First-principles data

| compound | space group | system | method | remark | result |
|---|---|---|---|---|---|
| the reaction WOCl4* + SiH3* → WOCl3* + SiH3Cl* on Si-terminated tetragonal WSi2(112) | - | - | harmonic transition-state theory on rev-vdW-DF2 | this method missed its lab check on barriers; further bonds break past the saddle | lg(kf/s⁻¹) at 200 °C, site-normalised, unit coverages -0.1; lg(kf/s⁻¹) at 300 °C, site-normalised, unit coverages 2.0; lg(kf/s⁻¹) at 400 °C, site-normalised, unit coverages 3.4 |
| Al2O3 (amorphous, F coverage 7.2 nm⁻²) | - | etch step *AlF + HF(g) → *AlF-F + H (on 1 O) (HF splitting its H-F bond), at a site with one Al that starts bonded to F at 1.78, O at 1.80, O at 1.88, O at 1.88 and O at 1.88 Å, 1.11 nm² cell | RPBE//r2SCAN+rVV10 | not checked against measurements; a lower path may exist; a surface atom is also pulled from its site; one patch of a glass that a learned potential made; one site of one small amorphous model; the surface is metastable, as it has a lower form | intrinsic activation barrier (referenced to the adsorbed reactants) 0.49 eV; energy of the transition state with respect to the infinitely separated reactants -0.13 eV; ΔE‡_rev 1.13 eV |
| Hf(N(CH3)2)3/HfN(100) (Hf/N-terminated) | - | - | rev-vdW-DF2 | this method missed its lab check; the program warned about an electronic state | formation energy taking Hf(s), CH4(g), NH3(g) and H2(g) as the reference states 1.80 eV |
| gaseous LaMe3 | - | name: trimethyllanthanum | ωB97X-D3(BJ) | - | zero-point vibrational energy 2.678 eV |
| amorphous In-Zn-O with In:Zn = 1:2 | - | Zn atom (bonded to 4 O; 3.88 Å from the defect) at an O vacancy (charge +2; the missing O was bonded to 3 In and 2 Zn; nearest metals Zn at 2.2 Å, In at 2.4 Å, In at 2.4 Å, Zn at 2.4 Å and In at 2.6 Å) | r2SCAN | not checked against measurements; a learned potential made the glass; without the cell's charged background, about 0.2 eV higher per unit of positive charge; with the core hole its sign may differ | initial-state zinc 1s core-electron binding energy minus its mean value in the film without defects 0.59 eV; defect-induced initial-state shift in the Zn 1s binding energy of the same atom 0.07 eV |
| reaction Al(CH3)(Cp)* → Al(Cp)* + CH3* on Al/Ir-terminated IrAl(110) | - | - | harmonic transition-state theory on optB88-vdW//rev-vdW-DF2 | the same calculation in rev-vdW-DF2 missed its lab check on barriers | log10 of the forward rate constant in s⁻¹ at 200 °C -2.6; log10 of the forward rate constant in s⁻¹ at 300 °C 0.1; log10 of the forward rate constant in s⁻¹ at 400 °C 2.0; log10 of the reverse reaction rate per site in s⁻¹ at unit coverages and 300 °C 1.1 |
| bare W(110) | - | reaction HfCp2Cl2 → HfC10H8Cl* + H* + H* + Cl* (in which further bonds part too; HfCp2Cl2 = dichlorobis(cyclopentadienyl)hafnium), 1.13 nm² cell, gas at 10 Pa | transition-state theory on rev-vdW-DF2//r2SCAN+rVV10 | this method missed its lab check on sticking probabilities; other bonds change too; the saddle covers only part of the step; the saddle may be that of another motion; with estimated vibrations | log10 of the backward rate constant (s⁻¹) at 250 °C -20.2; log10 of the reaction probability per surface collision at 250 °C 0.0 |
| amorphous indium gallium zinc oxide with an atomic ratio of In:Ga:Zn = 1:3:6 | - | O atom (neighbours Ga at 1.87 Å (which has 4 O), Ga at 1.88 Å (4 O), Zn at 2.07 Å (4 O); 3.44 Å from the defect) at interstitial H (charge -1; as H on metal; nearest metals Zn at 1.6 Å, Ga at 2.4 Å, Zn at 2.8 Å, Zn at 2.9 Å and Zn at 3.0 Å) | LAK on r2SCAN geometries | such values missed their lab check; a learned potential made the glass; usually not the lowest form at this charge | electric quadrupole coupling constant C_Q of the O-17 nucleus 3.43 MHz; electric field gradient asymmetry parameter 0.49 |
| the transition state of the gas-phase protolysis RhCp(CO)2 + HCOOH → Rh(HCOO)(CO)2 + CpH | - | singlet path | ωB97X-D3(BJ) | - | r_Rh–C (breaking bond) 2.35 Å; Rh–C Mayer BO (bond being broken) 0.78; r_H–O (breaking bond) 1.23 Å; H–O Mayer BO (bond being broken) 0.45; interatomic distance R(Rh-O) of the incipient bond 2.11 Å; MBO(Rh···O) for the bond being formed 0.34 |
| indium gallium zinc oxide | P2/m, #10 | Al substitutional on Ga adjacent to an O vacancy defect (Al_Ga–Vac_O), cation-ordered structure, O site coordinated by 1 Ga + 3 In, average distance 2.15 Å, total magnetic moment 1 μB for q = +1 and 0 μB for q = 0, metastable configuration for q = 0 | DD-r2SCAN | one charge is never the lowest (negative U); the pair isn't bound at some charges; such values missed their lab check | emission bandwidth at 0 K for hole capture by a center of charge 0 0.45 eV |
| the aqueous cleavage of the In-O bond of In(OH)2(H2O)-OIn(OH)2(H2O) (a cluster model of In2O3) by acid hydrolysis with H3O⁺ | - | 3 further explicit waters, etchant at 1 mol/L, hydrolysis | PBE0-D3(BJ)/SMD//B3LYP-D4 | this method missed its lab check; includes the metal's uptake of water; the metal may hold too few waters; forms with a further bridge, which can be much lower, were left out | reactant-complex free energy at 25 °C, referenced to the free reactants -72.2 kJ mol⁻¹; Gibbs energy of activation Δ‡G from separated reactants (indium–oxygen bond cleavage, T = 25 °C) -27.6 kJ mol⁻¹; product-complex free energy at 25 °C, referenced to the free reactants -51.2 kJ mol⁻¹ |
| otherwise clean Si0.5Ge0.5(001)-2×1, strained to the lattice of Si (−2.0%) | - | reaction BH* → B* + H* (decomposition of an adsorbed fragment; the group's H moves to a surface Ge atom that is bonded to its site) bridging neighbouring atoms of two dimers in one row (Si and Si), 2.36 nm² cell | r2SCAN+rVV10 | one random arrangement of the alloy; the reference surface relaxed to a lower form; the surface rearranged as it relaxed | E_ZPE(TS) − E_ZPE(initial state) -0.12 eV; ZPE contribution to the reaction energy ΔE -0.04 eV |
| SiH3Cl on Si-terminated C54-TiSi2(111) | - | - | rev-vdW-DF2 | a pose with a barely broken bond is lower; some starts fell apart, so it may be short-lived | Si–H bond distance in the adsorbate 1.49 Å; Si–Cl bond distance in the adsorbate 2.08 Å |
| the aqueous oxidation of the Si-H bond of Si(OH)3-H by HO2⁻ | - | 3 further explicit waters, etchant at 1 mol/L, multistep oxidation | ωB97M-V/SMD//B3LYP-D4 | this method missed its lab check | relative electronic energy of the pre-reactive complex (separated reactants set to zero) -78.5 kJ mol⁻¹; electronic energy ΔE of the first TS (formation of the silicon-oxygen bond) with the isolated reactants as zero -43.7 kJ mol⁻¹; ΔEel(separated reactants → intermediate adduct) -66.9 kJ mol⁻¹; ΔE_elec of the product complex vs. separated reactants -524.1 kJ mol⁻¹ |
| monoclinic ZrO2, space group P21/c, with Ge substituted on 6.25% of the cation sublattice | - | lattice-matched to the polar phase's (111) plane under -1% biaxial strain, own minimum-energy orientation, cation disorder from a single Zr30Ge2O64 SQS | HSE06 on r2SCAN+rVV10 geometries | not checked against measurements; the monoclinic phase is strongly distorted | energy difference from the polar Pca2_1 film, E − E_film(Pca2_1) -22.7 meV per formula unit |
| MFM capacitor at V = 0 (film: Pca21 Hf0.5Zr0.5O2 (001), both electrodes: Ir (111)) | - | 8 cation layers thick, ordered alloy, fcc Ir strained to match the film, abrupt interfaces, single domain, polarization relative to cubic fluorite | r2SCAN+rVV10 | the same calculation in HSE06 missed its lab check; the electrode is strained by up to 6.7% | n-type SBH (polarization away from the interface) 2.86 eV; n-type SBH (polarization into the interface) 2.97 eV; depth of the valence-band maximum below the electrode Fermi level (P away from the interface) 1.77 eV; hole Schottky barrier height with polarization pointing toward the interface 1.66 eV |